We ran HSE06+SOC on holes in Sr7Hf(BO3)6 in R-3 (remark: The holes are so heavy that they may hop rather than move in bands, which the calculation assumes) and found that its Seebeck coefficient at 900 K (doping 1e+18 per cm³) is 845 μV/K, its Seebeck coefficient at 900 K (doping 1e+19 per cm³) is 647 μV/K, its Seebeck coefficient at 900 K (doping 1e+20 per cm³) is 448 μV/K and its Seebeck coefficient at 900 K (doping 1e+21 per cm³) is 250 μV/K.

We ran HSE06+SOC on electron carriers in La3O6Y in R-3 and found that its Seebeck coefficient at 900 K (doping 1e+18 per cm³) is -554 μV/K, its Seebeck coefficient at 900 K (doping 1e+19 per cm³) is -357 μV/K, its Seebeck coefficient at 900 K (doping 1e+20 per cm³) is -171 μV/K and its Seebeck coefficient at 900 K (doping 1e+21 per cm³) is -52 μV/K.

We ran HSE06+SOC on mobile holes (h⁺) in O4SnZr in C2/c and found that its Seebeck coefficient at 900 K (doping 1e+18 per cm³) is 881 μV/K, its Seebeck coefficient at 900 K (doping 1e+19 per cm³) is 683 μV/K, its Seebeck coefficient at 900 K (doping 1e+20 per cm³) is 485 μV/K and its Seebeck coefficient at 900 K (doping 1e+21 per cm³) is 294 μV/K.

We ran HSE06+SOC on mobile holes (h⁺) in Nb2O7Ti in Cm (remark: The holes are so heavy that they may hop rather than move in bands, which the calculation assumes) and found that its Seebeck coefficient at 900 K (doping 1e+18 per cm³) is 766 μV/K, its Seebeck coefficient at 900 K (doping 1e+19 per cm³) is 568 μV/K, its Seebeck coefficient at 900 K (doping 1e+20 per cm³) is 369 μV/K and its Seebeck coefficient at 900 K (doping 1e+21 per cm³) is 167 μV/K.

When electron carriers in baylissite (K2Mg(CO3)2·4H2O) is calculated with HSE06+SOC, the Seebeck coefficient at 900 K (doping 1e+18 per cm³) is -569 μV/K, the Seebeck coefficient at 900 K (doping 1e+19 per cm³) is -371 μV/K and the Seebeck coefficient at 900 K (doping 1e+20 per cm³) is -183 μV/K.

When holes in PbZrO4 in I41md is calculated with r2SCAN+SOC, the Seebeck coefficient at 900 K (doping 1e+18 per cm³) is 727 μV/K, the Seebeck coefficient at 900 K (doping 1e+19 per cm³) is 533 μV/K, the Seebeck coefficient at 900 K (doping 1e+20 per cm³) is 337 μV/K and the Seebeck coefficient at 900 K (doping 1e+21 per cm³) is 161 μV/K.

When mobile holes (h⁺) in Na(CH4ON2)Cl·H2O in C2 is calculated with HSE06+SOC (remark: The holes are so heavy that they may hop rather than move in bands, which the calculation assumes), the Seebeck coefficient at 900 K (doping 1e+18 per cm³) is 813 μV/K, the Seebeck coefficient at 900 K (doping 1e+19 per cm³) is 614 μV/K, the Seebeck coefficient at 900 K (doping 1e+20 per cm³) is 416 μV/K and the Seebeck coefficient at 900 K (doping 1e+21 per cm³) is 214 μV/K.

When mobile holes (h⁺) in Cs3F7Si in P4/mbm is calculated with HSE06+SOC, the Seebeck coefficient at 900 K (doping 1e+18 per cm³) is 852 μV/K, the Seebeck coefficient at 900 K (doping 1e+19 per cm³) is 653 μV/K, the Seebeck coefficient at 900 K (doping 1e+20 per cm³) is 455 μV/K and the Seebeck coefficient at 900 K (doping 1e+21 per cm³) is 254 μV/K.

When electrons in AgScP2Se6 in P-31c is calculated with r2SCAN+SOC, the Seebeck coefficient at 900 K (doping 1e+18 per cm³) is -774 μV/K, the Seebeck coefficient at 900 K (doping 1e+19 per cm³) is -577 μV/K, the Seebeck coefficient at 900 K (doping 1e+20 per cm³) is -378 μV/K and the Seebeck coefficient at 900 K (doping 1e+21 per cm³) is -175 μV/K.

When electron carriers in In2S2Se in P-3m1 is calculated with HSE06+SOC, the Seebeck coefficient at 900 K (doping 1e+18 per cm³) is -520 μV/K, the Seebeck coefficient at 900 K (doping 1e+19 per cm³) is -375 μV/K, the Seebeck coefficient at 900 K (doping 1e+20 per cm³) is -189 μV/K and the Seebeck coefficient at 900 K (doping 1e+21 per cm³) is -61 μV/K.

We ran HSE06+SOC on holes in MgHgSi2P4 in I-4 and found that its Seebeck coefficient at 900 K (doping 1e+18 per cm³) is 785 μV/K, its Seebeck coefficient at 900 K (doping 1e+19 per cm³) is 587 μV/K, its Seebeck coefficient at 900 K (doping 1e+20 per cm³) is 389 μV/K and its Seebeck coefficient at 900 K (doping 1e+21 per cm³) is 193 μV/K.

We ran HSE06+SOC on mobile holes (h⁺) in CuGeHf in I4/mmm and found that its Seebeck coefficient at 900 K (doping 1e+18 per cm³) is -3 μV/K, its Seebeck coefficient at 900 K (doping 1e+19 per cm³) is -3 μV/K, its Seebeck coefficient at 900 K (doping 1e+20 per cm³) is -3 μV/K and its Seebeck coefficient at 900 K (doping 1e+21 per cm³) is -3 μV/K.